We ran transition-state theory on r2SCAN+rVV10 on the reaction O-GaEt2* + N2H4 → O-GaEt(NHNH2)* + C2H6 (co-reactant's ligand exchange; following O-H* + GaEt3 → O-GaEt2* + C2H6; the grafted Ga is bonded to one O and one OH of the surface) on hydroxylated α-cristobalite SiO₂(101) (single silanols, 4.9 OH/nm²) (1.63 nm² surface cell) (remark: this method missed its lab check on barriers) and found that its log10 of the rate constant (s⁻¹) for reaction from the adsorbed state at 100 °C is -1.1, its log10 of the rate constant (s⁻¹) for reaction from the adsorbed state at 200 °C is 1.8, its log10 of the rate constant (s⁻¹) for reaction from the adsorbed state at 300 °C is 3.7 and its log10 of the rate constant (s⁻¹) for reaction from the adsorbed state at 400 °C is 5.1.

When the reaction Ge-H* + MgCp2 → Ge-Mg(C5H5)* + CpH (ligand exchange on a hydrogen-ended surface) on Ge(100)-2×1 with both atoms of every dimer capped by a single H (surface cell area 1.28 nm²) is calculated with transition-state theory on r2SCAN+rVV10 (remark: not checked against measurements), the log10 of the rate constant in s⁻¹ from the adsorbed state at 100 °C is -0.5, the log10 of the rate constant in s⁻¹ from the adsorbed state at 200 °C is 2.4, the log10 of the rate constant in s⁻¹ from the adsorbed state at 300 °C is 4.2 and the log10 of the rate constant in s⁻¹ from the adsorbed state at 400 °C is 5.5.

We ran transition-state theory on HSE06-D3(BJ)//r2SCAN+rVV10 on the ligand transfer F* + SiCl(CH3)3 → Cl* + SiF(CH3)3, which hands Cl to a top Hf atom (originally bonded to 5 F and 1 O) on am-HfO₂ with 6.7 F per nm² of surface (surface unit cell of 1.19 nm²) (remark: r2SCAN+rVV10 missed its lab check on barriers; one patch of a glass that a learned potential made; the barrier may be largely the molecule's release from another site; the surface is metastable, as it has a lower form) and found that its log10 of the rate constant (s⁻¹) from the adsorbed state at 150 °C is -0.9, its log10 of the rate constant (s⁻¹) from the adsorbed state at 250 °C is 1.6 and its log10 of the rate constant (s⁻¹) from the adsorbed state at 350 °C is 3.3.

We ran transition-state theory on RPBE//r2SCAN+rVV10 on the reaction Cl* + H* → HCl(g) (recombinative desorption) at the two atoms of the upper terrace's last dimer (Ge-Cl and Ge-H) on otherwise clean Si(001)-(2×1) with rebonded SB step edges (surface cell area 4.73 nm²) (remark: r2SCAN+rVV10 missed its lab check on barriers; a structure isn't fully relaxed; the saddle may be that of another motion; the steps were kept buckled, though a level form with spins is lower in some methods) and found that its log10(k/s⁻¹) at 400 °C is 3.2, its log10(k/s⁻¹) at 600 °C is 5.9, its log10(k/s⁻¹) at 800 °C is 7.5 and its log10(k/s⁻¹) at 1000 °C is 8.6.

When the reaction O-H* + O-Ga(OH)2* → (O)2Ga(OH)* + H2O (condensation; following O-H* + GaMe3 → O-GaMe2* + CH4 and then O-GaMe2* + H2O → O-GaMe(OH)* + CH4 and then O-GaMe(OH)* + H2O → O-Ga(OH)2* + CH4; the grafted Ga is bonded to one O and one OH of the surface) on hydroxylated α-phase Al₂O₃(0001) at 15.3 bridging OH per nm² (1.37 nm² surface cell) is calculated with transition-state theory on rev-vdW-DF2//r2SCAN+rVV10 (remark: not checked against measurements; the products lie above the transition state), the log10 of the barrier-crossing rate constant (k in s⁻¹) at 100 °C is 3.0, the log10 of the barrier-crossing rate constant (k in s⁻¹) at 200 °C is 5.0, the log10 of the barrier-crossing rate constant (k in s⁻¹) at 300 °C is 6.3 and the log10 of the barrier-crossing rate constant (k in s⁻¹) at 400 °C is 7.2.